Within HISS, monoclinic BaBiO3 in C2/m (at p = 12 GPa) is found to have a computed electronic band gap of 1.56 eV.